Computed values

bare monoclinic ZrO2(-111), surface Zr atom (bonded to 6 O, and to C of the adsorbate; 0.9 Å below the adsorbate-free surface's top heavy atom) beside intact adsorbed GaEt3, coverage 0.75 per nm² by r²SCAN on r²SCAN+rVV10 geometries → Bader effective charge of zirconium in the ground state 2.64 e, Bader charge of Zr with the core hole (hole charge included) 2.64 e